r2SCAN+rVV10 run on RuO₂/o-HfO₂/RuO₂ stack in short circuit ((001)-oriented Pca2_1 film, O-terminated (100) electrodes), 8 cation planes thick, rutile RuO2 strained to fit the film, abrupt single-domain model, polarization counted from cubic fluorite, planes counted from the interface that the polarization points away from (remark: not checked against measurements; an electrode reconstructed) finished: layer-resolved density of states at EF for cation layer 7 = 0.0028 per eV per cation, layer-resolved density of states at EF for cation layer 8 = 0.059 per eV per cation
r2SCAN+rVV10 run on clean Ge(001)-2×1, with its top layer of As, reaction 2 As (top layer) → As2(g) + a dimer vacancy (desorption of a group V dimer) at the two atoms of one dimer (bare As and bare As), 2.56 nm² cell (remark: for the first to leave a perfect terrace) finished: change in zero-point energy on reaction to the separated products = -0.06 eV